Computed values

At the DFT-PBE level, Sn₂CGe (space group No. 160) shows a formation enthalpy of 0.65 eV atom⁻¹.